Crystal  Symmetry  Functional  Lowest ω_opt(Γ) (< 0 if imaginary) [1/cm]
Cs2KMoBrF5  I4mm  r²SCAN  47.32